Simulation summary

With r2SCAN with HSE06 band edges, we obtain for cobalt at an interstitial site (Co_i) in zinc-blende ZnS (F-43m, No. 216) (growth conditions chosen to minimise the dopant's formation energy, Co chemical potential 0 eV referenced to the element) (remark: a lower state may be missing; not checked against measurements) a formation energy with Fermi level at valence band top (charge +2) of -0.50 eV, a formation energy with Fermi level at valence band top (charge +1) of 0.33 eV, a formation energy with Fermi level at valence band top (charge 0) of 3.15 eV, a formation energy with Fermi level at valence band top (charge -1) of 6.51 eV and a formation energy with Fermi level in mid gap of 2.02 eV.
Calculations on argon at an interstitial site (Ar_i) in 2H-MoSe2 (P63/mmc, No. 194) (growth conditions chosen to minimise the dopant's formation energy, Ar chemical potential 0 eV referenced to the element) with r2SCAN+rVV10 with HSE06 band edges (remark: a lower state may be missing; not converged with the cell's size; not checked against measurements) yield a formation energy with Fermi level at valence band top (charge 0) of 3.53 eV and a formation energy with Fermi level in mid gap of 3.53 eV.
Calculations on ruthenium substituting for aluminum (RuAl) in Al7BN8 (Cm, No. 8) (ordered alloy, 4b site with 4 N nearest neighbors at an average distance of 1.90 Å, under the growth conditions most favorable for the defect, Δμ_Ru = 0 eV and Δμ_Al = -2.23 eV relative to the elemental phases) with r2SCAN with HSE06 band edges (remark: the host itself is unstable; the chemical potentials are unsure; an unsure finite-size correction; not checked against measurements) yield a formation energy with Fermi level at valence band top (charge +4) of -0.63 eV, a formation energy with Fermi level at valence band top (charge +3) of -0.95 eV, a formation energy with Fermi level at valence band top (charge -3) of 15.69 eV, a formation energy with Fermi level at valence band top (charge -4) of 20.84 eV and a formation energy with Fermi level at valence band top (charge -5) of 26.49 eV.
Calculations on germanium substituting for zirconium (GeZr) in antiferroelectric PbZrO3 (dopant-favourable growth limit, (Δμ_Ge, Δμ_Zr) = (-3.59, -9.04) eV with respect to the elements) with r2SCAN with HSE06 band edges (remark: not checked against measurements) yield a formation energy with Fermi level at valence band top (charge +4) of -1.06 eV, a formation energy with Fermi level at valence band top (charge +3) of -0.25 eV, a formation energy with Fermi level at valence band top (charge +2) of -0.17 eV, a formation energy with Fermi level at valence band top (charge 0) of 0.72 eV, a formation energy with Fermi level at valence band top (charge -1) of 4.65 eV and a formation energy with Fermi level at valence band top (charge -2) of 7.24 eV.
Calculations on rhodium substituting for strontium (RhSr) in tausonite (SrTiO3) (dopant-favourable growth limit, (Δμ_Rh, Δμ_Sr) = (0, -5.76) eV with respect to the elements) with r2SCAN with HSE06 band edges (remark: not checked against measurements) yield a formation energy with Fermi level at valence band top (charge +3) of -2.18 eV, a formation energy with Fermi level at valence band top (charge +2) of -1.48 eV, a formation energy with Fermi level at valence band top (charge +1) of -0.51 eV, a formation energy with Fermi level at valence band top (charge 0) of 1.90 eV, a formation energy with Fermi level at valence band top (charge -1) of 4.37 eV and a formation energy with Fermi level in mid gap of 1.15 eV.
With r2SCAN+rVV10 with HSE06 band edges, we obtain for interstitial Ag in ZnTe (F-43m) (in the growth that favours it most, with chemical potentials relative to the elements of 0 eV for Ag) (remark: a lower state may be missing; not checked against measurements) a formation energy with Fermi level at valence band top (charge +1) of 0.31 eV and a formation energy with Fermi level in mid gap of 1.47 eV.
With r2SCAN with HSE06 band edges, we obtain for iron at an interstitial site (Fe_i) in wurtzite BeO (growth conditions chosen to minimise the dopant's formation energy, Fe chemical potential 0 eV referenced to the element) (remark: a lower state may be missing; an unsure finite-size correction; not checked against measurements) a formation energy with Fermi level at valence band top (charge +4) of -2.21 eV, a formation energy with Fermi level at valence band top (charge -3) of 35.80 eV and a formation energy with Fermi level at valence band top (charge -4) of 45.12 eV.
Calculations on silver at an interstitial site (Ag_i) in galena (PbS) (growth conditions chosen to minimise the dopant's formation energy, Ag chemical potential 0 eV referenced to the element) with r2SCAN+rVV10 with HSE06 band edges (remark: a lower state may be missing; not checked against measurements) yield a formation energy with Fermi level at valence band top (charge +1) of 0.97 eV and a formation energy with Fermi level in mid gap of 1.37 eV.
Calculations on Ir on Ti's site in Pb2ZrTiO6 (R3m) (in the growth that favours it most, with chemical potentials relative to the elements of 0 eV for Ir and -7.22 eV for Ti) with r2SCAN with HSE06 band edges (remark: not checked against measurements) yield a formation energy with Fermi level at valence band top (charge -4) of 12.80 eV, a formation energy with Fermi level at valence band top (charge -5) of 15.25 eV and a formation energy with Fermi level in mid gap of 0.76 eV.
With r2SCAN with HSE06 band edges, we obtain for barium substituting for aluminum (BaAl) in ordered Ga0.25Al0.75P (P-43m, No. 215) (atomically ordered alloy, growth limit most favourable to defect formation, barium and aluminum chemical potentials of -2.41 and -1.19 eV, respectively, measured from the elements) (remark: not converged with the cell's size; not checked against measurements) a formation energy with Fermi level at valence band top (charge -1) of 5.21 eV.
Calculations on oxygen at an interstitial site (O_i) in ordered Ga0.5Al0.5Sb (P-4m2, No. 115) (ordered phase of the alloy, optimal growth conditions for incorporation, O chemical potential -5.29 eV relative to its elemental reference) with r2SCAN+rVV10 with HSE06 band edges (remark: a lower state may be missing; the defect may not keep this charge in a larger cell; not checked against measurements) yield a formation energy with Fermi level at valence band top (charge +1) of 3.45 eV.
With HSE06, we obtain for chromium at an interstitial site (Cr_i) in ordered GeSe0.75S0.25 (P-1, No. 2) (chemically ordered alloy, elemental reservoirs (Δμi = 0 for all species)) (remark: a lower state may be missing; a hybrid suits this metal reservoir poorly; not checked against measurements) a formation energy with Fermi level at valence band top (charge +1) of 0.09 eV.
Calculations on antimony substituting for tellurium (SbTe) in rhombohedral Bi2Te3 (R-3m, No. 166) (6c lattice site, coordination shell of 3 Bi and 2 Te, mean distance 3.36 Å, best-case growth for forming this defect, antimony chemical potential at 0 eV and tellurium at -0.43 eV with respect to their elemental values) with r2SCAN+rVV10 with HSE06 band edges (remark: not checked against measurements) yield a formation energy with Fermi level at valence band top (charge +1) of 0.66 eV, a formation energy with Fermi level at valence band top (charge -1) of 0.75 eV and a formation energy with Fermi level in mid gap of 0.32 eV.
With r2SCAN with HSE06 band edges, we obtain for Si on O's site in MgAl2O4 spinel (Fd-3m) (in the growth that favours it most, with chemical potentials relative to the elements of 0 eV for Si and -5.61 eV for O) (remark: an unsure finite-size correction; not checked against measurements) a formation energy with Fermi level at valence band top (charge +5) of -10.77 eV, a formation energy with Fermi level at valence band top (charge +4) of -9.35 eV and a formation energy with Fermi level at valence band top (charge +3) of -5.36 eV.
Calculations on tin substituting for gallium (SnGa) in ordered Ga0.75Al0.25P (P-43m, No. 215) (atomically ordered alloy, growth limit most favourable to defect formation, tin and gallium chemical potentials of 0 and -0.94 eV, respectively, measured from the elements) with r2SCAN with HSE06 band edges + a hydrogenic model with r2SCAN's band mass (remark: not checked against measurements) yield a formation energy with Fermi level at valence band top (charge 0) of 1.44 eV.
With r2SCAN with HSE06 band edges, we obtain for titanium at an interstitial site (Ti_i) in ordered Mg0.25Zn0.75Se (P-43m, No. 215) (ordered phase of the alloy, optimal growth conditions for incorporation, Ti chemical potential -0.95 eV relative to its elemental reference) (remark: a lower state may be missing; an unsure finite-size correction; not checked against measurements) a formation energy with Fermi level at valence band top (charge +4) of -1.42 eV and a formation energy with Fermi level at valence band top (charge +3) of -1.16 eV.